Computed values

## a free-standing (-111) film of 5 cation layers cut from monoclinic (P21/c) Hf0.5Zr0.5O2, Hf and Zr in alternate planes, with 2 H2O taken up on each face per 44 Å² cell
r²SCAN+rVV10 results
remark: not checked against measurements; sensitive to the arrangement of H
mean Bader charge of the cations in cation layer 1 from the higher-vacuum-level face: 2.66 e
mean Bader charge of the cations in cation layer 2 from the higher-vacuum-level face: 2.67 e
mean Bader charge of the cations in cation layer 3 from the higher-vacuum-level face: 2.67 e
mean Bader charge of the cations in cation layer 4 from the higher-vacuum-level face: 2.67 e
mean Bader charge of the cations in cation layer 5 from the higher-vacuum-level face: 2.66 e

## a free-standing (010) film of 6 cation layers cut from polar orthorhombic (Pca21) HfO2, polar axis c, with 2 HCl taken up on each face per 26 Å² cell
r²SCAN+rVV10 results
remark: not checked against measurements
mean cation Bader charge QB in cation layer 1 from the surface, averaged over the upper and lower faces: 2.62 e
mean cation Bader charge QB in cation layer 2 from the surface, averaged over the upper and lower faces: 2.66 e
mean cation Bader charge QB in cation layer 3 from the surface, averaged over the upper and lower faces: 2.66 e

## a free-standing (110) film of 8 cation layers cut from polar orthorhombic (Pca21) ZrO2, polar axis c, at -1.5% biaxial strain, bare
r²SCAN+rVV10 results
remark: not checked against measurements
mean cation Bader charge QB in cation layer 1 from the surface, averaged over the upper and lower faces: 2.59 e
mean cation Bader charge QB in cation layer 2 from the surface, averaged over the upper and lower faces: 2.66 e
mean cation Bader charge QB in cation layer 3 from the surface, averaged over the upper and lower faces: 2.68 e
mean cation Bader charge QB in cation layer 4 from the surface, averaged over the upper and lower faces: 2.68 e